compound & space group & system & functional & remark & computed smallest direct gap [eV] \\
\hline
AlYO₃ & No. 156 & - & GW (G₀W₀@PBE) & - & 4.676 \\
WMoS3Se & P3m1 & -1.5% biaxial strain in the (0001) plane & GFN1-xTB (tight binding) & doubtful: it relaxed to a cell whose proportions differ from the given one's by over 8% & 0.971 \\
GeSi₅N₈ & No. 166 & at p = 1.5 GPa & GFN1-xTB (tight binding) & - & 2.266 \\
SnSi₃O₈ & No. 5 & ε_[010] = +3%, uniaxial & HSE06@PBE & - & 5.446 \\
Pb₃SeTe₂ & No. 187 & at the lattice parameters of Ca₃SeTe₂ & GLLB-SC & - & 0.863 \\
HfZr2O6 & C2 & -3% uniaxial strain along [001], other dimensions held & HSE06@PBE & - & 6.239 \\
Al₃PAs₂ & No. 44 & ε_[010] = -0.5%, uniaxial & r2SCAN & - & 1.951 \\
TiSi2C3 & I-4m2 & +2% biaxial strain in the (001) plane, other dimensions held & GW (G₀W₀@PBE) & - & 1.373 \\